Computed values

Ru(CH3)* → Ru(CH2)* + H* on Ru(0001) was studied in harmonic transition-state theory on RPBE//rev-vdW-DF2, where its log10 of the rate constant of the forward reaction in s⁻¹ at 200 °C equals 4.2, its log10 of the rate constant of the forward reaction in s⁻¹ at 300 °C equals 5.5, its log10 of the rate constant of the forward reaction in s⁻¹ at 400 °C equals 6.4 and its lg(k_rev/s⁻¹) at 300 °C, site-normalised, unit coverages equals 8.0.